We ran TASK on N_O near the a-SiO2/a-InGaZnO4 interface (d = 0.3 Å from interface 1 into a-SiO2, first shell 1 In / 1 Si / 1 Zn) (remark: one site in one model; shallow levels aren't counted; includes a wider rearrangement of the stack; a more oxidized form may be more stable; its depth differs with its charge) and found that its q(EF = E_VBM), a-InGaZnO4 is 5 e and its stable defect charge for the Fermi level at the bottom of the conduction band of amorphous InGaZnO4 is -1 e.
When O_i point defect near the interface of a-HfO2 on a-InGaZnO4 (5.9 Å inside amorphous InGaZnO4 from interface 2, coordinated by 1 In, 1 O and 1 Zn in the 0 charge state and by 1 Ga, 1 In and 1 Zn in the -2 state) is calculated with HISS (remark: one site in one model; shallow levels aren't counted; its depth differs with its charge), the q(EF = E_VBM), a-InGaZnO4 is 0.00 e and the stable defect charge for the Fermi level at the bottom of the conduction band of amorphous InGaZnO4 is -2 e.
We ran TASK on an O vacancy with added S near the interface of amorphous Al2O3 on amorphous InGaZnO4 (5.1 Å into the amorphous Al2O3 from interface 1) (remark: one site in one model; shallow levels aren't counted; the passivant doesn't stay bonded at the defect; the defect moves or rebonds away from this site; includes a wider rearrangement of the stack; a more oxidized form may be more stable) and found that its q(EF = E_VBM), a-InGaZnO4 is 6 e.